Calculated properties

Task: estimate the r²SCAN result for the (221) MgF2 surface [Pa-3].
Answer: E_surf 0.84 J m-2

Task: estimate the r2SCAN+rVV10 result for the (11-20) HfTaAs2 surface [P-6m2].
Answer: E_surf 1.93 J m-2

Task: estimate the r²SCAN result for the (112) surface of SrAuIn4 [Cmcm].
Answer: E_surf 0.57 J m-2

Task: estimate the r²SCAN result for the (01-11) surface of MgBeBN [P-3m1].
Answer: E_surf 1.56 J m-2

Q: What does r²SCAN give for the (012) Cs2LiTaO4 surface [Fddd]?
A: The E_surf is 0.25 J m-2.

Q: What does r2SCAN+rVV10 give for the (100) BaCu2O4 surface [P4/mnc]?
A: The E_surf is 0.52 J m-2.

Task: estimate the r2SCAN+rVV10 result for the (01-12) TlCu3In6SiTe13 surface [R3] (remark: may be polar).
Answer: E_surf 0.44 J m-2

Q: What does r²SCAN give for the (001) surface of Rb2HfO3 [P21/m]?
A: The E_surf is 0.29 J m-2.

Task: estimate the r²SCAN result for the (10-11) surface of MgZn4InGaO8 [R3m].
Answer: E_surf 1.13 J m-2

Q: What does r2SCAN+rVV10 give for the (010) KTlGa2Te3 surface [P2/m]?
A: The E_surf is 0.38 J m-2.

Task: estimate the r2SCAN+rVV10 result for the (221) Cs2Mg8Te9 surface [Pm-3m].
Answer: E_surf 0.42 J m-2

Q: What does r²SCAN give for the (132) post-perovskite CaSnO3 surface?
A: The E_surf is 1.39 J m-2.

Q: What does r²SCAN give for the (10-1) Sc6O5 surface [C2/m]?
A: The E_surf is 1.06 J m-2.

Q: What does r²SCAN give for the (100) LiNiPdSb surface [P4/nmm] (spin polarization neglected)?
A: The E_surf is 0.87 J m-2.

Task: estimate the r²SCAN result for the (110) Co3Ni12Ga surface [Im-3m].
Answer: E_surf 2.39 J m-2

Task: estimate the r²SCAN result for the (01-18) surface of Zn2Sc2O5 [R3m].
Answer: E_surf 1.11 J m-2

Q: What does r²SCAN give for the (010) TaW2B surface [Cmcm]?
A: The E_surf is 3.50 J m-2.

Q: What does r2SCAN+U give for the (01-12) surface of NiGe(BO3)2 [R-3]?
A: The E_surf is 1.17 J m-2.

Q: What does r2SCAN+U give for the (100) facet of magnesiochromite (MgCr2O4) (remark: may be polar)?
A: The E_surf is 2.05 J m-2.

Q: What does r²SCAN give for the (11-20) BaSr3In6Ga2Ge15 surface [R3] (remark: perhaps lowered by a distortion)?
A: The E_surf is 0.67 J m-2.

Q: What does r²SCAN give for the (201) Sc4As3Te surface [Cmmm]?
A: The E_surf is 0.61 J m-2.

Task: estimate the r2SCAN+rVV10 result for the (210) Na4AgAlTe4 surface [Pbca].
Answer: E_surf 0.35 J m-2

Task: estimate the r2SCAN+rVV10 result for the (031) Cs4CdPdTe4 surface [Ibam] (remark: perhaps lowered by a distortion).
Answer: E_surf 0.24 J m-2

Q: What does r²SCAN give for the (0001) surface of V3ON [R-3]?
A: The E_surf is 1.57 J m-2.